Simulation summary

## gas-phase RhHCl2 + BH3 ligand-exchange product complex before dissociation into RhH2Cl and BH2Cl, triplet state
ωB97X-D3(BJ) results
Rh-Cl distance (bond that the reaction breaks): 2.56 Å
Rh-Cl Mayer bond order (bond that the reaction breaks): 0.39
B-H distance (bond that the reaction breaks): 1.36 Å
B-H Mayer bond order (bond that the reaction breaks): 0.52
Rh-H distance (bond that the reaction forms): 1.73 Å
Rh-H Mayer bond order (bond that the reaction forms): 0.41